Calculations on ScCu2GaO4 [P-3m1] with MACE-MPA-0 (machine-learned potential) yield an E_form of -1.97 eV per atom.